Computed values

Within r2SCAN meta-GGA, MgPb in Pmma is found to have a mean Fermi velocity of 12.21 10⁵ m/s. Within PBE+D3(BJ), 3R-NbSe2 in R3m is found to have a mean Fermi velocity of 2.631 10⁵ m/s. PtCu in P-6m2 was studied in DFT (PBE), where its mean Fermi velocity equals 7.174 10⁵ m/s. Within DFT-LDA, TiS in P-6m2 is found to have a mean Fermi velocity of 2.179 10⁵ m/s. Within DFT-LDA, NiCu in P-6m2 is found to have a mean Fermi velocity of 3.495 10⁵ m/s. PtCoOSe in R3m was studied in revPBE, where its mean Fermi velocity equals 2.994 10⁵ m/s. HfTi2 in P-6m2 was studied in PW91 (remark: doubtful), where its mean Fermi velocity equals 2.427 10⁵ m/s. Within DFT (PBEsol), W3Mo in Cmmm (remark: doubtful) is found to have a mean Fermi velocity of 7.444 10⁵ m/s. PdCoO2 delafossite was studied in DFT (PBE), where its mean Fermi velocity equals 3.699 10⁵ m/s. Ti2SiGe in P-6m2 was studied in r2SCAN meta-GGA, where its mean Fermi velocity equals 3.762 10⁵ m/s. tetragonal HfH2 was studied in optB88-vdW (remark: doubtful), where its mean Fermi velocity equals 5.145 10⁵ m/s. Within DFT (PBE), Zr2Au in I4/mmm is found to have a mean Fermi velocity of 4.177 10⁵ m/s.